Simulation summary

crystal, case, theory, lattice constant a [Å], lattice constant b [Å], lattice constant c [Å], mean distance from the doped site to its 4 nearest neighbours [Å], change in volume per atom [%]
wurtz-stannite MgCu2SiS4, "molybdenum at the silicon position (MoSi), 1 in 4", HSE06 hybrid DFT, 7.619, 6.497, 6.227, 2.295, 1.536